HSE06 hybrid DFT predicts that a bismuth substitutional on tellurium in Ga2CuTe4 [P-42m, No. 111] (1 of 16 replaced) has a density of states within about 0.4 eV of the Fermi energy of 0.324 states/eV per atom.
LAK gives a neutral H interstitial in MgPd2Ga [P4/mmm] (32-atom cell) a density of states within about 0.4 eV of the Fermi energy of 0.323 states/eV per atom.
DFT (PBEsol) gives a neutral missing silicon atom (4-fold site) in Fe4ZrCaSi4 [P4/mmm, No. 123] (40-atom supercell) an average nearest-neighbor outward relaxation at the defect site of -0.203 Å and a max. displacement of host atoms of 0.210 Å.
r2SCAN meta-GGA predicts that a (110) slab of Nb2Te [C2/m, No. 12] (10.2 Å thick) has a surface energy of 1.30 J m-2.